## solid Zr(C14H25N2)2(NMe2)2 (C14H25N2 has SMILES CC(=NC1CCCCC1)[N-]C1CCCCC1), molecular crystal, sp. gr. P21/c, Z(primitive) = 4
rev-vdW-DF2 results
remark: this method missed its lab check on differences between like compounds; this functional's sublimation energies depend on the pseudopotentials
magnitude of the static lattice energy (vibrations neglected): 182.8 kJ mol⁻¹
sublimation enthalpy at 298 K, estimated as the static lattice energy magnitude minus 2RT: 177.8 kJ mol⁻¹
energy cost of breaking up the lattice into free molecules without geometry relaxation: 191.9 kJ mol⁻¹
energy change on relaxing an isolated molecule from its crystal geometry: -9.2 kJ mol⁻¹

## diamond-structure Ge (Fd-3m) in which Te replaces 1.85% of the atoms (N_Te = 8.1×10²⁰ cm⁻³), periodic neutral impurities, r2SCAN lattice of the undoped host, spin-orbit coupling neglected, conduction band minimum taken at the L point
r²SCAN results
remark: not checked against measurements
energy of the zone-centre electron valley measured from the conduction-band edge, without doping: -0.062 eV
shift of the Γ-point conduction band valley relative to EC after doping: 0.138 eV
position of the conduction band's Δ minimum (k = 0.81 ΓX) with respect to Ec before doping: 0.346 eV
change from undoped to doped in the band-edge-referenced energy of the conduction valley 0.81 of the way from the zone centre to X: 0.038 eV

## non-crystalline In–Ga–Zn oxide with [In]:[Ga]:[Zn] = 1:2:1, Ga atom (bonded to 4 O; to 5 O without the defect; 3.65 Å from the defect) at interstitial H (charge -1; as a hydroxyl; nearest metals Ga at 2.4 Å, In at 2.5 Å, Ga at 2.8 Å, Ga at 2.9 Å and In at 3.0 Å)
HSE06 on r2SCAN geometries results
remark: such values missed their lab check; a learned potential made the glass; it may ionize in a larger cell; metals trap two of the electrons, and in HSE06 such forms are almost never as stable as charge +1; includes a lasting rearrangement of the glass
⁷¹Ga C_Q: -20.7 MHz

## Ga(NMe2)3 adsorbed on bare bixbyite In2O3(111), 0.56 intact molecules per nm²
rev-vdW-DF2//r2SCAN+rVV10 results
remark: not checked against measurements; the gap nearly closes, so it's sensitive to the cell and method; counts from the monomer, though the vapour can be largely dimers
adsorption energy (negative if bound): -2.95 eV

## normal O site near the interface of an amorphous HfO2 film on amorphous InGa3Zn2O8, 3.4 Å into the amorphous HfO2 from interface 1, total charge +1, reaction: O-H → H on another O, sought towards the channel's middle
r²SCAN results
remark: one path at one site in one model; an end point may not be fully relaxed; may include a change elsewhere in the stack; not checked against measurements
Ea,fwd: 0.61 eV

## surface reaction CH3CH2C_ads → CH3CHC_ads + H_ads on single-crystal Ir(211)
optB88-vdW//rev-vdW-DF2 results
remark: not checked against measurements
ΔE_rxn (species adsorbed separately): -0.18 eV

## SiH4 adsorbed on α-quartz SiO2(10-10) with 7.6 vicinal silanols per nm², coverage 0.76 per nm², intact
CCSD(T)-corrected RPA+rSE//r2SCAN+rVV10 results
remark: not checked against measurements
adsorption energy (negative if bound): -0.18 eV

## non-crystalline In–Ga–Zn oxide with [In]:[Ga]:[Zn] = 1:3:2, O atom (neighbours Ga at 1.85 Å (which has 4 O), In at 2.14 Å (4 O), Zn at 2.14 Å (4 O), Zn at 2.16 Å (5 O); 2.4 Å from the defect) at an O vacancy (charge +2; the missing O was bonded to 1 In, 1 Ga and 2 Zn; nearest metals In at 2.4 Å, Zn at 2.5 Å, Zn at 2.8 Å, Ga at 3.0 Å and Ga at 3.3 Å)
LAK with a full core hole on r2SCAN geometries results
remark: such values missed their lab check; a learned potential made the glass
O K-edge NEXAFS onset shift referenced to the same atom without the defect: 0.03 eV
O K-edge XAS centroid shift vs. the same atom in the defect-free structure: -0.12 eV

## the third transition state in the aqueous cleavage of the Ge-Si bond of Ge(SiH3)(OH)2-SiH3 (a cluster model of SiGe) by HF, 3 further explicit waters, etchant at 1 mol/L, associative path; at this point: 2 H transfers
B3LYP-D4/C-PCM results
Ge–Si distance to the leaving group: 4.096 angstrom
imaginary-mode frequency νi (magnitude): 918 1/cm

## H-saturated Si(111) (one H bonded to each top Si atom) after 5.2 H per nm² has been adsorbed, 1.15 nm² surface cell
r2SCAN+rVV10 results
remark: a rebuilt layer, which a real surface needn't reach
avg. Bader partial charge, added H on 1 Si: -0.67 e
average H-Si distance for added H with 1 bonded Si neighbors: 1.482 angstrom

## a 6-atom Bi cluster on Mo(110), unreacted with the surface
GGA-PBEsol results
remark: the same calculation in r2SCAN+rVV10 missed its lab check
energy of the heaped or upright form less the flat-lying form: 4.58 eV

## the reaction CH3NC* → CH2NC* + H* on Al/Ir-terminated IrAl(110)
rev-vdW-DF2 results
remark: this method missed its lab check
transition-state energy relative to the adsorbed reactant: 1.18 eV

## amorphous HfO2 with 6.7 OH per nm², reaction O-H* + HfCp2Cl2 → O-Hf(C5H5)2Cl* + HCl (HfCp2Cl2 = dichlorobis(cyclopentadienyl)hafnium) at a full inhibitor layer of acetylacetone (enol) (bound by Hacac + OH* → C5H7O2* + H2O; 3.3 per nm²), 1.19 nm² cell
HSE06-D3(BJ)//r2SCAN+rVV10 results
remark: not checked against measurements; from a constrained structure, not a true saddle; one patch of a glass that a learned potential made
ΔETS (vs. separated reactants): 2.87 eV
activation barrier from the adsorbed state: 3.68 eV
ΔETS = ETS(with inhibitor) − ETS(without inhibitor), best site on each surface: 3.68 eV

## formation of W(OH)2Cl4 from WOCl4 and H2O via gas-phase addition
transition-state theory with Eckart tunneling on CCSD(T)//ωB97X-D3(BJ) results
remark: not checked against measurements; may be far slower at low pressure; its basis overbinds saddles with such heavy atoms, so the barrier is probably too low
log10 of the high-pressure-limit rate constant (cm³ molecule⁻¹ s⁻¹) at 100 °C: -26.8
log10 of the high-pressure-limit rate constant (cm³ molecule⁻¹ s⁻¹) at 200 °C: -24.1
log10 of the high-pressure-limit rate constant (cm³ molecule⁻¹ s⁻¹) at 300 °C: -22.2
log10 of the high-pressure-limit rate constant (cm³ molecule⁻¹ s⁻¹) at 400 °C: -20.8

## reduced-density amorphous InGaZnO4 (ρ = 4.75 g cm⁻³), Ga atom (bonded to 4 O and 1 H; to 5 O without the defect; 2.16 Å from the defect) at an O vacancy holding one H (charge -1; as H on metal; the missing O was bonded to 1 In, 2 Ga and 1 Zn; nearest metals Ga at 1.9 Å, Ga at 2.2 Å, In at 2.3 Å, Ga at 2.9 Å and Zn at 3.0 Å)
LAK on r2SCAN geometries results
remark: such values missed their lab check; a learned potential made the glass; metals trap two of the electrons, and in HSE06 such forms are almost never as stable as charge +1
⁷¹Ga C_Q: -25.2 MHz

## gas-phase reaction Sc(tBu)3 → Sc(tBu)2 + tBu
PBE0-D3(BJ) results
d_reactant(Sc-C), leaving ligand: 2.167 angstrom
sum of Wiberg-Mayer bond orders to the leaving ligand: 0.65
relaxed force constant of the cleaved bond, before cleavage: 176 N/m
QTAIM charge of the leaving ligand in the reactant: -0.59 e
De (frozen fragment geometries): 285 kJ mol⁻¹